Simulation summary

calcium yttrium platinum silicide CaYPt4Si4 (P4mm, No. 99)
functional: r²SCAN
bare intraband plasma frequency ħω_p: 4.77 eV
smallest eigenvalue of the unscreened plasma frequency tensor: 2.34 eV
lowest plasmon energy: 18.35 eV
−Re(ε)/Im(ε) at a wavelength of 633 nm: 0.59
percentage of solar radiation absorbed by an opaque slab: 39 %
visible light transmission (VLT) through a 10 nm film: 40 %

intermetallic Sc4Au2In5 (P2/m, No. 10)
functional: r²SCAN
wavelength at the reflectance minimum: 440 nm
reflectance at the dip: 48 %

cesium thallium oxide Cs2Tl4O7 (P-31m, No. 162)
functional: r²SCAN
effective hole mass parallel to the ab plane: 2.6 m_0
hole eff. mass (c direction): 3.3 m_0

yttrium gallium carbide Y3GaC3 (Pmma, No. 51)
functional: r²SCAN
free-carrier plasma frequency: 3.39 eV
root mean square (RMS) electron velocity on the Fermi surface: 5.09 ×10⁵ m/s
electrical resistivity times electron MFP: 23.1 ×10⁻¹⁶ Ω m²
min. plasma freq.: 2.31 eV
max. plasma freq.: 3.89 eV
ρ0λ along the best axis: 18.5 ×10⁻¹⁶ Ω m²